Relaxed structures from a DFT study of (CH3)2NNH2 adsorbed on Ru(0001) precovered with 1.3 dmpd per nm²

They can include metastable forms and reference structures, such as a clean host or a free molecule. Learned potentials proposed many of the starting structures, and made any amorphous part.

A slab (C16H30N2Ru100), relaxed in rev-vdW-DF2 with the first 50 atoms held:
148
Lattice="13.5531 0 0 -6.7765 11.7373 0 0 0 25" pbc="T T F"
Ru 0 1.565 6
Ru 2.711 1.565 6
Ru 5.421 1.565 6
Ru 8.132 1.565 6
Ru 10.842 1.565 6
Ru -1.355 3.912 6
Ru 1.355 3.912 6
Ru 4.066 3.912 6
Ru 6.777 3.912 6
Ru 9.487 3.912 6
Ru -2.711 6.26 6
Ru 0 6.26 6
Ru 2.711 6.26 6
Ru 5.421 6.26 6
Ru 8.132 6.26 6
Ru -4.066 8.607 6
Ru -1.355 8.607 6
Ru 1.355 8.607 6
Ru 4.066 8.607 6
Ru 6.776 8.607 6
Ru -5.421 10.955 6
Ru -2.711 10.955 6
Ru 0 10.955 6
Ru 2.711 10.955 6
Ru 5.421 10.955 6
Ru 1.355 0.782 8.138
Ru 4.066 0.782 8.138
Ru 6.777 0.782 8.138
Ru 9.487 0.782 8.138
Ru 12.198 0.782 8.138
Ru 0 3.13 8.138
Ru 2.711 3.13 8.138
Ru 5.421 3.13 8.138
Ru 8.132 3.13 8.138
Ru 10.843 3.13 8.138
Ru -1.355 5.477 8.138
Ru 1.355 5.477 8.138
Ru 4.066 5.477 8.138
Ru 6.777 5.477 8.138
Ru 9.487 5.477 8.138
Ru -2.711 7.825 8.138
Ru 0 7.825 8.138
Ru 2.711 7.825 8.138
Ru 5.421 7.825 8.138
Ru 8.132 7.825 8.138
Ru -4.066 10.172 8.138
Ru -1.355 10.172 8.138
Ru 1.355 10.172 8.138
Ru 4.066 10.172 8.138
Ru 6.777 10.172 8.138
Ru 0.011 1.563 10.233
Ru -4.063 8.604 10.224
Ru 2.711 1.566 10.28
Ru 5.418 1.566 10.286
Ru 8.136 1.572 10.293
Ru 10.856 1.564 10.262
Ru -1.363 3.905 10.283
Ru 1.364 3.918 10.273
Ru 4.07 3.913 10.288
Ru 6.766 3.914 10.265
Ru 9.483 3.921 10.252
Ru -2.713 6.25 10.275
Ru 0 6.263 10.274
Ru 2.711 6.252 10.267
Ru 5.411 6.254 10.264
Ru 8.128 6.266 10.281
Ru -1.353 8.62 10.285
Ru 1.358 8.617 10.288
Ru 4.061 8.61 10.27
Ru 6.789 8.607 10.271
Ru -2.716 10.942 10.263
Ru 0.006 10.949 10.254
Ru -5.413 10.958 10.264
Ru 2.712 10.951 10.275
Ru 5.419 10.959 10.273
Ru 1.366 0.792 12.331
Ru 4.036 0.818 12.343
Ru 9.509 0.771 12.338
Ru 0.024 3.134 12.349
Ru 2.734 3.111 12.328
Ru 5.426 3.122 12.338
Ru -1.319 5.505 12.327
Ru 1.307 5.465 12.311
Ru 6.753 5.508 12.315
Ru -2.691 7.793 12.343
Ru -0.005 7.782 12.324
Ru 8.115 7.814 12.346
Ru 5.476 7.861 12.3
Ru 4.069 10.155 12.326
Ru 6.762 10.156 12.314
Ru 12.213 0.745 12.431
Ru 6.792 0.814 12.357
Ru 8.075 3.146 12.367
Ru 4.054 5.477 12.398
Ru 9.464 5.498 12.359
Ru 2.723 7.804 12.38
Ru -4.095 10.174 12.439
Ru 1.406 10.178 12.37
Ru 10.82 3.167 12.461
Ru -1.309 10.168 12.475
C 9.384 3.935 14.086
C -3.863 8.744 14.129
C 0.034 10.999 14.101
C -0.311 1.621 14.182
H 6.757 0.377 14.348
C 10.736 1.892 14.332
H -0.182 2.746 14.298
H 8.425 3.351 14.332
H -2.947 8.065 14.259
H 9.777 1.309 14.447
C -2.403 10.799 14.376
H 4.323 0.17 14.523
C 11.935 1.07 14.532
H 9.238 4.986 14.46
N 3.204 7.385 14.488
H 1.029 10.614 14.456
H 0.556 1.119 14.642
C 10.622 3.316 14.576
N 3.724 6.003 14.62
H -4.734 8.224 14.578
C -3.699 10.134 14.552
C -1.101 10.202 14.583
H 1.733 5.283 14.724
H 3.983 8.038 14.665
H 5.706 6.638 14.972
H -0.036 8.402 15.131
H -1.923 5.117 15.215
H 2.468 7.549 15.193
H 2.999 4.144 15.261
C 2.683 5.195 15.283
H 5.857 10.916 15.325
H 4.092 11.114 15.329
H -5.671 10.344 15.406
H 2.127 0.071 15.525
H 5.33 4.972 15.477
C 4.946 6.002 15.452
C -0.823 9.065 15.534
C 5.048 11.642 15.483
C -2.098 4.086 15.567
C -4.647 10.708 15.57
H -1.708 8.45 15.738
H -1.125 3.62 15.764
H 2.54 5.537 16.329
H 11.859 0.255 16.534
H 10.913 4.14 16.529
H 4.721 6.354 16.477
H -0.471 9.475 16.499
H -4.333 10.419 16.592

A slab (C16H30N2Ru100), relaxed in rev-vdW-DF2 with the first 50 atoms held:
148
Lattice="13.5531 0 0 -6.7765 11.7373 0 0 0 25" pbc="T T F"
Ru 0 1.565 6
Ru 2.711 1.565 6
Ru 5.421 1.565 6
Ru 8.132 1.565 6
Ru 10.842 1.565 6
Ru -1.355 3.912 6
Ru 1.355 3.912 6
Ru 4.066 3.912 6
Ru 6.777 3.912 6
Ru 9.487 3.912 6
Ru -2.711 6.26 6
Ru 0 6.26 6
Ru 2.711 6.26 6
Ru 5.421 6.26 6
Ru 8.132 6.26 6
Ru -4.066 8.607 6
Ru -1.355 8.607 6
Ru 1.355 8.607 6
Ru 4.066 8.607 6
Ru 6.776 8.607 6
Ru -5.421 10.955 6
Ru -2.711 10.955 6
Ru 0 10.955 6
Ru 2.711 10.955 6
Ru 5.421 10.955 6
Ru 1.355 0.782 8.138
Ru 4.066 0.782 8.138
Ru 6.777 0.782 8.138
Ru 9.487 0.782 8.138
Ru 12.198 0.782 8.138
Ru 0 3.13 8.138
Ru 2.711 3.13 8.138
Ru 5.421 3.13 8.138
Ru 8.132 3.13 8.138
Ru 10.843 3.13 8.138
Ru -1.355 5.477 8.138
Ru 1.355 5.477 8.138
Ru 4.066 5.477 8.138
Ru 6.777 5.477 8.138
Ru 9.487 5.477 8.138
Ru -2.711 7.825 8.138
Ru 0 7.825 8.138
Ru 2.711 7.825 8.138
Ru 5.421 7.825 8.138
Ru 8.132 7.825 8.138
Ru -4.066 10.172 8.138
Ru -1.355 10.172 8.138
Ru 1.355 10.172 8.138
Ru 4.066 10.172 8.138
Ru 6.777 10.172 8.138
Ru -1.352 8.608 10.247
Ru 0.001 1.557 10.273
Ru 2.713 1.561 10.268
Ru 5.429 1.57 10.292
Ru 8.129 1.561 10.287
Ru 10.845 1.553 10.288
Ru -1.353 3.904 10.25
Ru 1.352 3.926 10.263
Ru 4.073 3.911 10.268
Ru 6.775 3.907 10.266
Ru 9.487 3.91 10.277
Ru -2.707 6.256 10.262
Ru 0.001 6.257 10.266
Ru 2.712 6.26 10.291
Ru 5.421 6.262 10.279
Ru 8.141 6.26 10.277
Ru -4.07 8.615 10.258
Ru 1.352 8.608 10.293
Ru 4.061 8.604 10.273
Ru 6.778 8.607 10.279
Ru 5.417 10.945 10.27
Ru -5.418 10.951 10.261
Ru -2.712 10.951 10.276
Ru 0.008 10.963 10.275
Ru 2.709 10.959 10.261
Ru 1.391 0.793 12.35
Ru 4.047 0.813 12.321
Ru 6.792 0.79 12.342
Ru 0.039 3.146 12.324
Ru 2.661 3.117 12.303
Ru 8.138 3.101 12.329
Ru 10.836 3.119 12.321
Ru 1.358 5.465 12.331
Ru 6.822 5.506 12.311
Ru -0.014 7.813 12.337
Ru 5.465 7.796 12.333
Ru 8.097 7.829 12.324
Ru 6.831 10.142 12.348
Ru -1.367 10.235 12.348
Ru 9.46 0.821 12.355
Ru 12.23 0.793 12.421
Ru 5.428 3.138 12.406
Ru -1.351 5.443 12.438
Ru 4.085 5.456 12.384
Ru 9.475 5.452 12.356
Ru -2.724 7.822 12.368
Ru 2.672 7.81 12.364
Ru 4.075 10.113 12.445
Ru -3.985 10.171 12.397
Ru 1.342 10.164 12.363
C 2.693 9.444 14.137
C 6.627 11.663 14.14
C -2.626 5.098 14.219
C -2.708 9.723 14.208
H 9.875 5.534 14.287
C -1.642 7.445 14.307
H -1.639 10.116 14.336
H 6.754 10.539 14.284
H -0.657 7.984 14.414
H 1.775 10.072 14.378
C 4.111 11.464 14.372
H 9.957 0.326 14.533
C 12.119 0.498 14.542
N 4.204 4.839 14.496
C -1.525 5.995 14.535
C -2.809 8.276 14.511
H 2.528 8.416 14.541
H 0.737 0.427 14.584
N 5.151 3.709 14.632
C 3.973 10.034 14.561
H 10.94 4.128 14.732
H 3.25 4.476 14.654
H 6.751 5.096 14.729
H -3.32 10.377 14.855
H 3.631 2.29 14.992
H 4.989 8.209 15.119
H 8.651 8.242 15.084
H 4.41 5.554 15.212
H -0.637 2.363 15.285
H 7.13 3.438 15.272
C 6.366 4.226 15.291
H 0.477 6.109 15.335
H -0.23 4.48 15.392
C 12.105 1.653 15.506
H 5.269 1.81 15.501
H 11.144 2.189 15.458
C 4.557 2.645 15.47
C -0.457 5.548 15.505
C -3.923 7.899 15.462
C 4.819 9.227 15.515
H 9.563 6.823 15.659
H 5.799 9.676 15.716
H 6.138 4.521 16.336
H -3.742 8.403 16.431
H 12.233 1.289 16.544
H 4.358 3.021 16.492
H -0.785 5.733 16.547
H 4.289 9.139 16.483

A slab (C16H30N2Ru100), relaxed in rev-vdW-DF2 with the first 50 atoms held:
148
Lattice="13.5531 0 0 -6.7765 11.7373 0 0 0 25" pbc="T T F"
Ru 0 1.565 6
Ru 2.711 1.565 6
Ru 5.421 1.565 6
Ru 8.132 1.565 6
Ru 10.842 1.565 6
Ru -1.355 3.912 6
Ru 1.355 3.912 6
Ru 4.066 3.912 6
Ru 6.777 3.912 6
Ru 9.487 3.912 6
Ru -2.711 6.26 6
Ru 0 6.26 6
Ru 2.711 6.26 6
Ru 5.421 6.26 6
Ru 8.132 6.26 6
Ru -4.066 8.607 6
Ru -1.355 8.607 6
Ru 1.355 8.607 6
Ru 4.066 8.607 6
Ru 6.776 8.607 6
Ru -5.421 10.955 6
Ru -2.711 10.955 6
Ru 0 10.955 6
Ru 2.711 10.955 6
Ru 5.421 10.955 6
Ru 1.355 0.782 8.138
Ru 4.066 0.782 8.138
Ru 6.777 0.782 8.138
Ru 9.487 0.782 8.138
Ru 12.198 0.782 8.138
Ru 0 3.13 8.138
Ru 2.711 3.13 8.138
Ru 5.421 3.13 8.138
Ru 8.132 3.13 8.138
Ru 10.843 3.13 8.138
Ru -1.355 5.477 8.138
Ru 1.355 5.477 8.138
Ru 4.066 5.477 8.138
Ru 6.777 5.477 8.138
Ru 9.487 5.477 8.138
Ru -2.711 7.825 8.138
Ru 0 7.825 8.138
Ru 2.711 7.825 8.138
Ru 5.421 7.825 8.138
Ru 8.132 7.825 8.138
Ru -4.066 10.172 8.138
Ru -1.355 10.172 8.138
Ru 1.355 10.172 8.138
Ru 4.066 10.172 8.138
Ru 6.777 10.172 8.138
Ru 0.008 1.556 10.303
Ru 2.706 1.567 10.268
Ru 5.427 1.564 10.283
Ru 8.131 1.561 10.275
Ru 10.847 1.563 10.291
Ru -1.36 3.916 10.272
Ru 1.35 3.92 10.257
Ru 4.067 3.911 10.268
Ru 6.773 3.914 10.272
Ru 9.493 3.91 10.251
Ru -2.718 6.256 10.264
Ru -0.003 6.264 10.268
Ru 2.716 6.266 10.289
Ru 5.425 6.257 10.272
Ru 8.13 6.255 10.267
Ru -4.069 8.604 10.27
Ru -1.35 8.617 10.268
Ru 1.363 8.611 10.286
Ru 4.06 8.605 10.257
Ru 6.778 8.601 10.277
Ru -5.421 10.965 10.284
Ru -2.713 10.952 10.268
Ru 0 10.961 10.27
Ru 2.721 10.956 10.273
Ru 5.423 10.957 10.274
Ru 6.763 0.807 12.344
Ru 12.21 0.827 12.341
Ru 0.012 3.127 12.327
Ru 5.396 3.13 12.326
Ru 10.866 3.095 12.346
Ru 2.7 3.191 12.307
Ru 1.391 5.471 12.334
Ru 4.065 5.462 12.339
Ru 0.001 7.836 12.335
Ru 8.151 7.848 12.321
Ru -4.063 10.122 12.308
Ru -1.374 10.175 12.326
Ru 1.374 0.797 12.421
Ru 4.051 0.774 12.37
Ru 9.49 0.818 12.352
Ru 8.093 3.145 12.359
Ru -1.327 5.487 12.412
Ru 6.739 5.456 12.361
Ru 9.45 5.497 12.428
Ru 2.694 7.782 12.355
Ru 5.457 7.812 12.357
Ru -2.705 7.866 12.35
Ru 6.801 10.143 12.352
Ru 1.317 10.185 12.428
Ru 4.113 10.196 12.443
C 8.135 4.607 14.136
C 5.377 9.303 14.132
C -1.509 6.872 14.16
C 1.506 11.606 14.156
H 9.204 0.525 14.292
H -2.415 7.542 14.303
H 8.208 3.493 14.371
C 10.605 4.801 14.351
H 5.296 8.19 14.366
C 2.917 9.519 14.361
N 3.553 0.973 14.477
H 10.65 3.689 14.49
C -1.658 5.468 14.53
H 2.861 8.409 14.511
H 6.345 9.668 14.539
C 1.637 10.205 14.549
H 7.419 0.399 14.605
H 7.177 4.982 14.562
C 9.303 5.401 14.552
H -0.633 7.372 14.607
C 4.224 10.109 14.563
N 2.1 0.772 14.68
H 3.773 1.964 14.663
H -4.421 10.41 14.792
H 1.735 2.826 14.988
H 12.028 0.191 15.129
H 4.083 0.383 15.137
H 8.226 7.178 15.149
H -0.649 3.739 15.316
H 0.368 5.203 15.251
H -0.386 9.906 15.271
C -4.849 11.233 15.393
C 1.563 1.871 15.508
C -0.65 4.832 15.452
C 9.036 6.527 15.522
C 0.65 9.627 15.531
H -5.923 11.054 15.52
C 4.494 11.233 15.535
H 0.48 1.719 15.6
H 0.722 8.53 15.557
H -3.638 7.152 15.719
H 10.376 0.079 15.78
H -4.36 11.278 16.387
H 2.035 1.875 16.51
H -0.903 5.046 16.509
H 8.71 6.099 16.488
H 4.881 10.809 16.481
H 0.868 9.997 16.552

A slab (C16H30N2Ru100), relaxed in rev-vdW-DF2 with the first 50 atoms held:
148
Lattice="13.5531 0 0 -6.7765 11.7373 0 0 0 25" pbc="T T F"
Ru 0 1.565 6
Ru 2.711 1.565 6
Ru 5.421 1.565 6
Ru 8.132 1.565 6
Ru 10.842 1.565 6
Ru -1.355 3.912 6
Ru 1.355 3.912 6
Ru 4.066 3.912 6
Ru 6.777 3.912 6
Ru 9.487 3.912 6
Ru -2.711 6.26 6
Ru 0 6.26 6
Ru 2.711 6.26 6
Ru 5.421 6.26 6
Ru 8.132 6.26 6
Ru -4.066 8.607 6
Ru -1.355 8.607 6
Ru 1.355 8.607 6
Ru 4.066 8.607 6
Ru 6.776 8.607 6
Ru -5.421 10.955 6
Ru -2.711 10.955 6
Ru 0 10.955 6
Ru 2.711 10.955 6
Ru 5.421 10.955 6
Ru 1.355 0.782 8.138
Ru 4.066 0.782 8.138
Ru 6.777 0.782 8.138
Ru 9.487 0.782 8.138
Ru 12.198 0.782 8.138
Ru 0 3.13 8.138
Ru 2.711 3.13 8.138
Ru 5.421 3.13 8.138
Ru 8.132 3.13 8.138
Ru 10.843 3.13 8.138
Ru -1.355 5.477 8.138
Ru 1.355 5.477 8.138
Ru 4.066 5.477 8.138
Ru 6.777 5.477 8.138
Ru 9.487 5.477 8.138
Ru -2.711 7.825 8.138
Ru 0 7.825 8.138
Ru 2.711 7.825 8.138
Ru 5.421 7.825 8.138
Ru 8.132 7.825 8.138
Ru -4.066 10.172 8.138
Ru -1.355 10.172 8.138
Ru 1.355 10.172 8.138
Ru 4.066 10.172 8.138
Ru 6.777 10.172 8.138
Ru 10.847 1.577 10.231
Ru 0.008 6.258 10.226
Ru 4.071 8.6 10.25
Ru 0.013 1.566 10.276
Ru 2.71 1.562 10.269
Ru 5.418 1.568 10.274
Ru 8.135 1.562 10.269
Ru -1.357 3.918 10.281
Ru 1.355 3.915 10.282
Ru 4.063 3.908 10.274
Ru 6.774 3.912 10.279
Ru 9.489 3.913 10.273
Ru 2.706 6.246 10.271
Ru -2.701 6.259 10.264
Ru 5.42 6.256 10.271
Ru 8.136 6.261 10.28
Ru -4.065 8.613 10.25
Ru -1.37 8.6 10.28
Ru 1.361 8.619 10.29
Ru 6.765 8.604 10.279
Ru -2.714 10.948 10.28
Ru 5.407 10.949 10.279
Ru -5.426 10.954 10.278
Ru -0.006 10.95 10.274
Ru 2.709 10.964 10.266
Ru 1.338 0.757 12.328
Ru 4.089 0.758 12.329
Ru 6.747 0.792 12.324
Ru 12.224 0.792 12.345
Ru -0.005 3.123 12.316
Ru 5.459 3.143 12.325
Ru 8.102 3.148 12.329
Ru 10.832 3.13 12.335
Ru 9.464 5.439 12.348
Ru 1.373 5.476 12.34
Ru 4.073 5.452 12.318
Ru 6.777 5.474 12.332
Ru 0.01 7.838 12.337
Ru -1.319 10.199 12.332
Ru 1.309 10.178 12.346
Ru 6.781 10.206 12.318
Ru 9.466 0.804 12.421
Ru 2.711 3.115 12.411
Ru -1.343 5.444 12.434
Ru 2.715 7.789 12.36
Ru 5.45 7.782 12.364
Ru 8.092 7.828 12.361
Ru -4.082 10.202 12.364
Ru -2.73 7.859 12.474
Ru 4.085 10.137 12.466
C -0.245 6.358 14.136
C -4.126 8.611 14.093
C 4.027 8.569 14.088
C 10.745 1.313 14.155
H 11.78 0.861 14.29
H -0.127 7.489 14.265
H 3.036 8.027 14.318
H 8.479 8.019 14.345
C -2.751 6.589 14.373
H -4.279 9.67 14.445
C 2.923 10.761 14.353
C 9.606 0.477 14.531
C -1.53 5.792 14.546
H 9.863 5.996 14.517
H 4.862 7.92 14.464
H 1.939 10.234 14.486
H 4.015 0.866 14.613
H 10.744 2.326 14.595
H 0.645 5.879 14.59
C -2.875 8.017 14.584
C 4.102 9.949 14.582
H 1.519 0.918 14.69
N 2.811 3.292 14.652
H 3.661 3.861 14.784
H 2.02 3.914 14.864
H -1.888 9.849 15.172
H 6.171 9.921 15.205
H 7.582 0.509 15.284
H 8.386 2.097 15.289
H -0.79 3.906 15.314
C 8.545 1.021 15.455
H 11.012 4.169 15.545
C -1.557 4.664 15.545
C -2.037 8.821 15.546
C 1.61 1.492 15.65
C 4.013 1.459 15.571
H 4.919 2.082 15.58
C 5.194 10.287 15.566
H 0.728 2.144 15.741
N 2.827 2.277 15.7
H -1.051 8.379 15.732
H 5.279 11.362 15.763
H 4.043 0.748 16.409
H 1.623 0.776 16.485
H 8.834 0.864 16.512
H -2.562 8.882 16.517
H 4.979 9.789 16.529
H -1.378 5.047 16.568
